Simulation summary

CF4 adsorbed on a bare RuAl(110) slab, not dissociated, surface concentration 1.00E14 cm-2 by r2SCAN+rVV10 => substrate deformation energy E_def,sub 0.00 eV, E(adsorbate in adsorbed geometry) − E(relaxed free adsorbate) 0.00 eV, interaction energy between the deformed adsorbate and the deformed surface -0.23 eV, ΔE_c,nl on adsorption (nonlocal dispersion term) -0.17 eV, ΔZPE_ads 0.01 eV, largest harmonic wavenumber of the adsorbed species 1244 cm^-1
AlMe2Cl adsorbed on bare hexagonal La2O3(0001), not dissociated, surface concentration 0.83E14 cm-2 by r2SCAN+rVV10 => substrate deformation energy E_def,sub 0.33 eV, E(adsorbate in adsorbed geometry) − E(relaxed free adsorbate) 0.53 eV, interaction energy between the deformed adsorbate and the deformed surface -3.73 eV, ΔE_c,nl on adsorption (nonlocal dispersion term) -0.40 eV
ZrCl4 adsorbed on hydroxylated monoclinic HfO2(-111), with 2.3 terminal OH, 2.3 bridging OH and 2.3 H2O per nm², coverage 0.76 per nm², intact by r2SCAN+rVV10 (remark: a bond of the surface opens) => substrate deformation energy E_def,sub 2.04 eV, E(adsorbate in adsorbed geometry) − E(relaxed free adsorbate) 1.93 eV, interaction energy between the deformed adsorbate and the deformed surface -6.75 eV, ΔE_c,nl on adsorption (nonlocal dispersion term) -0.65 eV, ΔZPE_ads 0.03 eV, largest harmonic wavenumber of the adsorbed species 375 cm^-1
NH on an otherwise clean Mo(110) surface, not dissociated, surface concentration 0.89E14 cm-2 by r2SCAN+rVV10 => substrate deformation energy E_def,sub 0.12 eV, E(adsorbate in adsorbed geometry) − E(relaxed free adsorbate) 0.01 eV, interaction energy between the deformed adsorbate and the deformed surface -6.11 eV, ΔE_c,nl on adsorption (nonlocal dispersion term) -0.14 eV, ΔZPE_ads 0.17 eV, largest harmonic wavenumber of the adsorbed species 3466 cm^-1
SiH4 adsorbed on AlN(0001), with OH on three in four of the top Al atoms and H2O on the rest, coverage 1.00 per nm², intact by r2SCAN+rVV10 (remark: the slab has an unscreened polarization field; the surface is metastable, as it has a lower form) => substrate deformation energy E_def,sub 0.01 eV, E(adsorbate in adsorbed geometry) − E(relaxed free adsorbate) 0.00 eV, interaction energy between the deformed adsorbate and the deformed surface -0.23 eV, ΔE_c,nl on adsorption (nonlocal dispersion term) -0.12 eV, ΔZPE_ads 0.04 eV, largest harmonic wavenumber of the adsorbed species 2247 cm^-1
ZrCl4/β-Ga2O3(010) adsorption system, bare surface, not dissociated, surface concentration 0.73E14 cm-2 by r2SCAN+rVV10 (remark: the surface is metastable, as it has a lower form; at best metastable, as a reacted form is lower in r2SCAN+rVV10; a bond of the surface opens) => substrate deformation energy E_def,sub 1.82 eV, E(adsorbate in adsorbed geometry) − E(relaxed free adsorbate) 2.76 eV, interaction energy between the deformed adsorbate and the deformed surface -8.45 eV, ΔE_c,nl on adsorption (nonlocal dispersion term) -0.55 eV, ΔZPE_ads 0.04 eV, largest harmonic wavenumber of the adsorbed species 410 cm^-1
HCl adsorbed on bare Si(111), with adatoms and rest atoms (2×2), not dissociated, surface concentration 0.65E14 cm-2 by r2SCAN+rVV10 (remark: at best metastable, as a reacted form is lower in r2SCAN+rVV10) => substrate deformation energy E_def,sub 0.03 eV, E(adsorbate in adsorbed geometry) − E(relaxed free adsorbate) 0.18 eV, interaction energy between the deformed adsorbate and the deformed surface -0.61 eV, ΔE_c,nl on adsorption (nonlocal dispersion term) -0.09 eV, ΔZPE_ads 0.00 eV, largest harmonic wavenumber of the adsorbed species 1518 cm^-1
Ti(OiPr)4 adsorbed on a free monolayer of h-BN, coverage 0.74 per nm², intact by r2SCAN+rVV10 => substrate deformation energy E_def,sub 0.01 eV, E(adsorbate in adsorbed geometry) − E(relaxed free adsorbate) 0.03 eV, interaction energy between the deformed adsorbate and the deformed surface -0.91 eV, ΔE_c,nl on adsorption (nonlocal dispersion term) -0.64 eV
GaEt3 adsorbed on Ir(111), with a quarter layer of O in fcc hollows (2×2), not dissociated, surface concentration 0.98E14 cm-2 by r2SCAN+rVV10 (remark: at best metastable, as a reacted form is lower in r2SCAN+rVV10) => substrate deformation energy E_def,sub 0.08 eV, E(adsorbate in adsorbed geometry) − E(relaxed free adsorbate) 0.33 eV, interaction energy between the deformed adsorbate and the deformed surface -2.28 eV, ΔE_c,nl on adsorption (nonlocal dispersion term) -0.90 eV
Mo(C6H6)2 adsorbed on hydroxylated α-Al2O3(0001), with 15.3 bridging OH per nm², coverage 0.73 per nm², intact by r2SCAN+rVV10 => substrate deformation energy E_def,sub 0.03 eV, E(adsorbate in adsorbed geometry) − E(relaxed free adsorbate) 0.02 eV, interaction energy between the deformed adsorbate and the deformed surface -0.90 eV, ΔE_c,nl on adsorption (nonlocal dispersion term) -0.48 eV
AlCl3 adsorbed on GaN(10-10), with one F on each top Ga and one H on each top N, not dissociated, surface concentration 1.01E14 cm-2 by r2SCAN+rVV10 (remark: at best metastable, as a reacted form is lower in r2SCAN+rVV10) => substrate deformation energy E_def,sub 0.24 eV, E(adsorbate in adsorbed geometry) − E(relaxed free adsorbate) 0.40 eV, interaction energy between the deformed adsorbate and the deformed surface -2.32 eV, ΔE_c,nl on adsorption (nonlocal dispersion term) -0.37 eV, ΔZPE_ads 0.03 eV, largest harmonic wavenumber of the adsorbed species 604 cm^-1
HfCl4 adsorbate on a clean TiO2(001) substrate (anatase phase), not dissociated, surface concentration 0.78E14 cm-2 by r2SCAN+rVV10 (remark: the real surface's reconstruction is left out; a bond of the surface opens) => substrate deformation energy E_def,sub 2.63 eV, E(adsorbate in adsorbed geometry) − E(relaxed free adsorbate) 3.16 eV, interaction energy between the deformed adsorbate and the deformed surface -9.89 eV, ΔE_c,nl on adsorption (nonlocal dispersion term) -0.53 eV, ΔZPE_ads 0.04 eV, largest harmonic wavenumber of the adsorbed species 375 cm^-1
RuCpEt(CO)2 adsorbed on amorphous SiO2 with 2.1 OSiMe3 and 2.1 OH per nm², not dissociated, surface concentration 0.69E14 cm-2 by r2SCAN+rVV10 (remark: one small patch, and a learned potential made the glass; the surface is metastable, as it has a lower form) => substrate deformation energy E_def,sub 0.07 eV, E(adsorbate in adsorbed geometry) − E(relaxed free adsorbate) 0.00 eV, interaction energy between the deformed adsorbate and the deformed surface -0.87 eV, ΔE_c,nl on adsorption (nonlocal dispersion term) -0.52 eV
GaEt3 adsorbed on bare W(110), not dissociated, surface concentration 0.88E14 cm-2 by r2SCAN+rVV10 (remark: at best metastable, as a reacted form is lower in r2SCAN+rVV10) => substrate deformation energy E_def,sub 0.24 eV, E(adsorbate in adsorbed geometry) − E(relaxed free adsorbate) 0.70 eV, interaction energy between the deformed adsorbate and the deformed surface -3.45 eV, ΔE_c,nl on adsorption (nonlocal dispersion term) -0.88 eV
SiHMe3 adsorbed on 4H-SiC(0001), with one OH on each top Si atom, not dissociated, surface concentration 1.02E14 cm-2 by r2SCAN+rVV10 (remark: an idealized termination) => substrate deformation energy E_def,sub 0.00 eV, E(adsorbate in adsorbed geometry) − E(relaxed free adsorbate) 0.01 eV, interaction energy between the deformed adsorbate and the deformed surface -0.35 eV, ΔE_c,nl on adsorption (nonlocal dispersion term) -0.26 eV
ZnCl2 adsorbed on amorphous InGaZnO4 with 6.9 OH per nm², coverage 0.86 per nm², intact by r2SCAN+rVV10 (remark: one small patch, and a learned potential made the glass; the surface is metastable, as it has a lower form; a bond of the surface opens) => substrate deformation energy E_def,sub 1.83 eV, E(adsorbate in adsorbed geometry) − E(relaxed free adsorbate) 1.43 eV, interaction energy between the deformed adsorbate and the deformed surface -5.48 eV, ΔE_c,nl on adsorption (nonlocal dispersion term) -0.37 eV, ΔZPE_ads 0.03 eV, largest harmonic wavenumber of the adsorbed species 312 cm^-1
GeH4 adsorbed on the clean NiSi(010) surface, indexed in the Pnma setting with b shortest, not dissociated, surface concentration 0.89E14 cm-2 by r2SCAN+rVV10 (remark: partly dissociated, with a bond stretched by over 18%; the thin slab distorts; the surface is metastable, as it has a lower form; at best metastable, as a reacted form is lower in r2SCAN+rVV10) => substrate deformation energy E_def,sub 0.55 eV, E(adsorbate in adsorbed geometry) − E(relaxed free adsorbate) 1.67 eV, interaction energy between the deformed adsorbate and the deformed surface -3.05 eV, ΔE_c,nl on adsorption (nonlocal dispersion term) -0.25 eV, ΔZPE_ads -0.01 eV, largest harmonic wavenumber of the adsorbed species 2117 cm^-1
SiCl4 adsorbate on the (110) face of fluorinated rutile GeO2, 5.6 terminal F/nm² and 5.6 bridging F/nm², not dissociated, surface concentration 0.93E14 cm-2 by r2SCAN+rVV10 => substrate deformation energy E_def,sub 0.00 eV, E(adsorbate in adsorbed geometry) − E(relaxed free adsorbate) 0.00 eV, interaction energy between the deformed adsorbate and the deformed surface -0.38 eV, ΔE_c,nl on adsorption (nonlocal dispersion term) -0.30 eV, ΔZPE_ads 0.01 eV, largest harmonic wavenumber of the adsorbed species 620 cm^-1
GaMe3 adsorbed on hydroxylated bixbyite Y2O3(111), with 3.1 bridging OH per nm², not dissociated, surface concentration 0.52E14 cm-2 by r2SCAN+rVV10 => substrate deformation energy E_def,sub 0.27 eV, E(adsorbate in adsorbed geometry) − E(relaxed free adsorbate) 0.66 eV, interaction energy between the deformed adsorbate and the deformed surface -2.95 eV, ΔE_c,nl on adsorption (nonlocal dispersion term) -0.42 eV
Mo(CO)6 adsorbate on dimerized Si0.5Ge0.5(100), 2×1 reconstruction, every dimer atom carrying exactly one H, not dissociated, surface concentration 0.82E14 cm-2 by r2SCAN+rVV10 (remark: one random arrangement of the alloy) => substrate deformation energy E_def,sub 0.00 eV, E(adsorbate in adsorbed geometry) − E(relaxed free adsorbate) 0.00 eV, interaction energy between the deformed adsorbate and the deformed surface -0.43 eV, ΔE_c,nl on adsorption (nonlocal dispersion term) -0.35 eV
TaCl5 adsorbed on a bare MgO(100) slab, not dissociated, surface concentration 0.71E14 cm-2 by r2SCAN+rVV10 (remark: a bond of the surface opens) => substrate deformation energy E_def,sub 1.73 eV, E(adsorbate in adsorbed geometry) − E(relaxed free adsorbate) 1.33 eV, interaction energy between the deformed adsorbate and the deformed surface -5.88 eV, ΔE_c,nl on adsorption (nonlocal dispersion term) -0.51 eV, ΔZPE_ads 0.03 eV, largest harmonic wavenumber of the adsorbed species 408 cm^-1
hexafluoroacetylacetone (enol) adsorbed on bare Ni(111), not dissociated, surface concentration 1.20E14 cm-2 by r2SCAN+rVV10 => substrate deformation energy E_def,sub 0.22 eV, E(adsorbate in adsorbed geometry) − E(relaxed free adsorbate) 2.32 eV, interaction energy between the deformed adsorbate and the deformed surface -4.57 eV, ΔE_c,nl on adsorption (nonlocal dispersion term) -0.87 eV
SiMe3(NHSiMe3) adsorbed on TiN(111), with a full layer of NH in the places of the next N, coverage 0.68 per nm², intact by r2SCAN+rVV10 (remark: an idealized termination) => substrate deformation energy E_def,sub 0.03 eV, E(adsorbate in adsorbed geometry) − E(relaxed free adsorbate) 0.08 eV, interaction energy between the deformed adsorbate and the deformed surface -0.84 eV, ΔE_c,nl on adsorption (nonlocal dispersion term) -0.57 eV
TiCl4 on fluorinated wurtzite ZnO(10-10), surface F density 11.9 × 10¹⁴ cm⁻², not dissociated, surface concentration 0.75E14 cm-2 by r2SCAN+rVV10 (remark: partly dissociated, with a bond stretched by over 18%; the surface is metastable, as it has a lower form; at best metastable, as a reacted form is lower in r2SCAN+rVV10; a bond of the surface opens) => substrate deformation energy E_def,sub 3.25 eV, E(adsorbate in adsorbed geometry) − E(relaxed free adsorbate) 2.78 eV, interaction energy between the deformed adsorbate and the deformed surface -7.96 eV, ΔE_c,nl on adsorption (nonlocal dispersion term) -0.73 eV, ΔZPE_ads 0.03 eV, largest harmonic wavenumber of the adsorbed species 623 cm^-1
WCl5 adsorbed on a free sheet of graphene, coverage 0.77 per nm², intact by r2SCAN+rVV10 => substrate deformation energy E_def,sub 0.00 eV, E(adsorbate in adsorbed geometry) − E(relaxed free adsorbate) 0.10 eV, interaction energy between the deformed adsorbate and the deformed surface -0.62 eV, ΔE_c,nl on adsorption (nonlocal dispersion term) -0.37 eV, ΔZPE_ads 0.01 eV, largest harmonic wavenumber of the adsorbed species 437 cm^-1
COS on an initially clean (111) surface of CoSi2, topmost layers Si-Co-Si, not dissociated, surface concentration 0.91E14 cm-2 by r2SCAN+rVV10 (remark: at best metastable, as a reacted form is lower in r2SCAN+rVV10) => substrate deformation energy E_def,sub 0.14 eV, E(adsorbate in adsorbed geometry) − E(relaxed free adsorbate) 3.30 eV, interaction energy between the deformed adsorbate and the deformed surface -4.78 eV, ΔE_c,nl on adsorption (nonlocal dispersion term) -0.30 eV, ΔZPE_ads 0.01 eV, largest harmonic wavenumber of the adsorbed species 1207 cm^-1
SiF4 adsorbed on hydroxylated m-ZrO2(-111), 4.5 bridging OH nm⁻², not dissociated, surface concentration 0.75E14 cm-2 by r2SCAN+rVV10 (remark: a bond of the surface opens) => substrate deformation energy E_def,sub 1.50 eV, E(adsorbate in adsorbed geometry) − E(relaxed free adsorbate) 4.10 eV, interaction energy between the deformed adsorbate and the deformed surface -8.10 eV, ΔE_c,nl on adsorption (nonlocal dispersion term) -0.33 eV, ΔZPE_ads 0.03 eV, largest harmonic wavenumber of the adsorbed species 855 cm^-1
PH3 adsorption complex on an isolated two-dimensional MoS2 single layer, not dissociated, surface concentration 0.72E14 cm-2 by r2SCAN+rVV10 => substrate deformation energy E_def,sub 0.00 eV, E(adsorbate in adsorbed geometry) − E(relaxed free adsorbate) 0.00 eV, interaction energy between the deformed adsorbate and the deformed surface -0.18 eV, ΔE_c,nl on adsorption (nonlocal dispersion term) -0.12 eV, ΔZPE_ads 0.03 eV, largest harmonic wavenumber of the adsorbed species 2400 cm^-1
clean C54-TiSi2(001) with adsorbed PCl3, not dissociated, surface concentration 0.64E14 cm-2 by r2SCAN+rVV10 (remark: the thin slab distorts; the surface is metastable, as it has a lower form; at best metastable, as a reacted form is lower in r2SCAN+rVV10) => substrate deformation energy E_def,sub 0.09 eV, E(adsorbate in adsorbed geometry) − E(relaxed free adsorbate) 0.05 eV, interaction energy between the deformed adsorbate and the deformed surface -1.50 eV, ΔE_c,nl on adsorption (nonlocal dispersion term) -0.36 eV, ΔZPE_ads 0.01 eV, largest harmonic wavenumber of the adsorbed species 436 cm^-1
HF adsorbed on a bare In0.5Ga0.5As(110) slab, not dissociated, surface concentration 0.69E14 cm-2 by r2SCAN+rVV10 (remark: the alloy is an ordered stand-in) => substrate deformation energy E_def,sub 0.07 eV, E(adsorbate in adsorbed geometry) − E(relaxed free adsorbate) 0.06 eV, interaction energy between the deformed adsorbate and the deformed surface -0.76 eV, ΔE_c,nl on adsorption (nonlocal dispersion term) -0.08 eV, ΔZPE_ads 0.04 eV, largest harmonic wavenumber of the adsorbed species 3089 cm^-1
WCl5/(2×2)-O/Ru(0001) with a quarter monolayer of hcp-site O, not dissociated, surface concentration 0.99E14 cm-2 by r2SCAN+rVV10 => substrate deformation energy E_def,sub 0.27 eV, E(adsorbate in adsorbed geometry) − E(relaxed free adsorbate) 2.03 eV, interaction energy between the deformed adsorbate and the deformed surface -6.04 eV, ΔE_c,nl on adsorption (nonlocal dispersion term) -0.94 eV, ΔZPE_ads 0.03 eV, largest harmonic wavenumber of the adsorbed species 368 cm^-1
HfCl4 on clean tetragonal SrTiO3(001) with an outermost TiO2 layer, not dissociated, surface concentration 0.83E14 cm-2 by r2SCAN+rVV10 (remark: the real surface's reconstruction is left out) => substrate deformation energy E_def,sub 3.61 eV, E(adsorbate in adsorbed geometry) − E(relaxed free adsorbate) 6.46 eV, interaction energy between the deformed adsorbate and the deformed surface -15.46 eV, ΔE_c,nl on adsorption (nonlocal dispersion term) -0.73 eV, ΔZPE_ads 0.04 eV, largest harmonic wavenumber of the adsorbed species 353 cm^-1